Task: estimate the r²SCAN with HSE06 band edges result for the H_i defect in orthorhombic La2TiO5 (under the most favorable growth conditions for the defect).
Answer: formation energy with Fermi level in mid gap 0.57 eV

Task: estimate the r2SCAN result for rhombohedral perovskite LaGaO3(11-20) surface (top layer 2 O, then O, from the bulk band edges).
Answer: electron affinity 2.2 eV